DFT results

formula  space group  system  theory  remark  calculated band gap [eV]  observed
SrTi2H6  P21/c  -  r²SCAN+rVV10  -  0.00  -
hexagonal DyYb  P-6m2, hexagonal  -  DFT-r2SCAN  4f levels left out  0.00  -
trigonal BaKLaO9ReTi2  P3m1, trigonal  -  DFT-HSE06  -  1.30  -
tetragonal In2PbTe3Tl2  I4cm, tetragonal  -  DFT-HSE06  -  0.00  -
orthorhombic BaPtTe3Zn  Pnma, orthorhombic  -  DFT-r2SCAN  -  1.05  -
hexagonal H3HfMn3SiTi  P6_3mc, hexagonal  -  DFT-PBEsol  -  0.00  -
orthorhombic arsenic trioxide  Pna2_1, orthorhombic  -  evGW0  -  6.39  As2O3 (phase not stated): band gap 4.0 eV (approximate value)
tetragonal MoNbO6Sr2  I4/m, tetragonal  -  DFT-HSE06  -  1.88  -
monoclinic AuF6Y  C2/m, monoclinic  -  r²SCAN+rVV10  -  2.65  -
GeSe3S  Pna21  -  r²SCAN+rVV10  -  1.51  -
orthorhombic GeMn3V2  Cmmm, orthorhombic  -  DFT-r2SCAN  -  0.00  -
rhombohedral CuGaNi4TaZn3  R3m, rhombohedral  -  DFT-r2SCAN  -  0.00  -
Cu3Nb2O6  P6/mmm  no spin  DFT-r2SCAN  -  0.00  -
AgSbSe  P-1  -  r²SCAN+rVV10  -  0.00  -
Pb7SnTe8  Fm-3m  -  DFT-HSE06  without spin-orbit coupling  0.73  -
orthorhombic Fe2GeO5  Pmc2_1, orthorhombic  -  DFT-HSE06  -  3.62  -